First-principles data

Within DFT (LDA), tetragonal MgPd₅As (P4/mmm) (remark: doubtful: it includes the strain energy of another functional's geometry) is found to have a formation energy of -0.5 eV/atom.